Crystal; Symmetry; System; Method; Result; experimental value
CsCuHfS3; No. 62; -; r2SCAN; "density 5.27 g/cm³; energy above competing phases 9 meV/atom; cohesive energy 4.78 eV/atom"; -
Sr3VO5; No. 12; -; r2SCAN+U; "density 5.07 g/cm³; energy above competing phases 69 meV/atom"; -
La12Ni6Sn; No. 204; -; r2SCAN; "density 6.63 g/cm³; cohesive energy 4.44 eV/atom; states at Fermi level 1.092 per eV per atom"; -
La3RhS6; Pnnm; no spin; r2SCAN+rVV10; "density 5.37 g/cm³; cohesive energy 5.73 eV/atom"; -
BiGa3O6; P21/c; -; r2SCAN+rVV10; "density 7.79 g/cm³; energy above competing phases 48 meV/atom; cohesive energy 4.78 eV/atom"; -
Sr3N2; No. 206; nonmagnetic calculation; r2SCAN; "density 4.20 g/cm³; cohesive energy 3.65 eV/atom"; -
Cs2SrHgBi2; No. 26; -; r2SCAN; "density 5.46 g/cm³; energy above competing phases 27 meV/atom; cohesive energy 2.01 eV/atom"; -
NaBiO2; R-3m; -; r2SCAN+rVV10; "density 7.41 g/cm³; cohesive energy 3.74 eV/atom"; -
Fe3Si4O12; No. 2; -; r2SCAN+U+rVV10; "density 3.48 g/cm³; energy above competing phases 38 meV/atom"; -
CaSc2O4; No. 227; -; r2SCAN; "density 3.46 g/cm³; energy above competing phases 25 meV/atom; cohesive energy 6.74 eV/atom"; CaSc2O4 (Pnma): density = 3.89 g/cm³
ScCo2Pt; No. 59; -; r2SCAN; "density 10.06 g/cm³; energy above competing phases 232 meV/atom; cohesive energy 5.22 eV/atom; states at Fermi level 0.62 per eV per atom"; -
Ni-diopside (CaNiSi2O6); -; -; r2SCAN+U; "density 3.81 g/cm³; energy above competing phases -15 meV/atom"; -
V8MoGe; No. 10; -; r2SCAN; "density 7.05 g/cm³; energy above competing phases 57 meV/atom; cohesive energy 4.82 eV/atom; states at Fermi level 1.08 per eV per atom"; -
GeSb2Se6; No. 11; -; r2SCAN+rVV10; "density 5.42 g/cm³; energy above competing phases 52 meV/atom; cohesive energy 3.08 eV/atom"; -
Cr2SnO5; No. 9; -; r2SCAN+U+rVV10; "density 5.83 g/cm³; energy above competing phases 86 meV/atom"; -
NiCr2ZrO6; No. 164; -; r2SCAN+U; "density 4.56 g/cm³; energy above competing phases 333 meV/atom"; -
ErZrSbO5; No. 14; -; r2SCAN; "density 6.85 g/cm³; energy above competing phases 172 meV/atom"; -
AuSbS3; Pbcm; -; r2SCAN+rVV10; "density 6.08 g/cm³; energy above competing phases 19 meV/atom; cohesive energy 3.34 eV/atom"; -
Zn2InO4; P-1; -; r2SCAN; "density 5.66 g/cm³; energy above competing phases 76 meV/atom; cohesive energy 3.91 eV/atom"; -
SiSeBr2; Pna21; -; r2SCAN; "density 3.31 g/cm³; energy above competing phases 8 meV/atom; cohesive energy 3.23 eV/atom"; -
Al4Ge3; Pnnm; -; r2SCAN; "density 3.55 g/cm³; energy above competing phases 31 meV/atom; cohesive energy 3.68 eV/atom"; -
Co4Sn5; Cmcm; -; r2SCAN; "density 8.09 g/cm³; energy above competing phases 133 meV/atom; cohesive energy 3.78 eV/atom; states at Fermi level 0.55 per eV per atom"; -
AsF; No. 4; -; r2SCAN+rVV10; "density 4.25 g/cm³; energy above competing phases 20 meV/atom; cohesive energy 3.48 eV/atom; states at Fermi level 0.03 per eV per atom"; -
TiNiGe; No. 160; -; r2SCAN; "density 6.85 g/cm³; energy above competing phases 34 meV/atom; states at Fermi level 0.09 per eV per atom"; TiNiGe (NiTiSi type, Pnma): density = 7.11 g/cm³ (293 K, X-ray density, X-ray diffraction)